With BEEF-vdW, we obtain for a (11-20) slab of ZrNbCAs (P-3m1, #164) (film 8.4 angstroms in thickness) (remark: doubtful: the differences between the cells may be largely numerical noise or rounding) a work function of 4.18 eV.
With HISS, we obtain for BeZnS$_2$ (Cm, #8) a mean electron effective mass of 0.39 electron masses.
With DFT (r2SCAN), we obtain for Nb at the Ta position (next to 12 Cr, 3 Hf and 1 Ta) in HfTa$_2$Cr$_8$Al (P3m1, #156) (on 1 of 6 sublattice sites) a density of states within about 0.4 eV of the Fermi level of 0.720 states/eV per atom.
Calculations on LiZnCl3 (Cmc21) with DFT (LDA) yield a mean electron effective mass of 0.43 electron masses.
Calculations on the (110) surface of VW3 (Fm-3m) (6.6 Å film) with DFT-PBEsol (remark: doubtful) yield a density of states within about 0.2 eV of the Fermi level of 1.060 states/eV per atom.
With r2SCAN+D3(BJ)-ATM+SOC, we obtain for Cu2HgGeSSe3 (Cm) (remark: doubtful: it includes the strain energy of another functional's geometry) a formation energy of -0.33 eV per atom.
With hybrid DFT (HSE06), we obtain for chalcopyrite AgAlSe$_2$ a calculated widest gap near the Fermi level of 2.302 eV and a calculated gap between filled and empty levels of 2.302 eV. As measured, it has a band gap of 2.55 eV (chalcopyrite).
With DFT (LDA), we obtain for Bi2CN17 (P1) (middle pair) a net spin moment of the cell of 2 μB and a largest spin moment on one atom of 1.069 μB.
With DFT (r2SCAN), we obtain for a neutral Al vacancy defect in CrAlF$_6$ (R-3, #148) (periodic cell with 32 atoms) a net spin moment of the cell of 9 μB and a largest spin moment on one atom of 2.547 μB.
Calculations on TaW3Si8 (C2/m) with DFT (r2SCAN) yield a lattice constant a of 9.108 Å, a lattice constant b of 9.129 Å, a lattice constant c of 4.553 Å, a density of 9.680 g/cm³, a mean distance to the nearest neighbour of 2.617 Å and a β of the conventional cell of 119.8 °.
With DFT-PBEsol, we obtain for HfMnO4 (P2/c) (remark: not the ground state) a largest spin moment on one atom of 2.442 μB.
With hybrid DFT (HSE06), we obtain for Pb at the Si position in Ba$_2$Pt$_5$Si (I4mm, #107) (on 1 of 4 sublattice sites) a density of states within about 0.4 eV of the Fermi level of 0.281 states/eV per atom.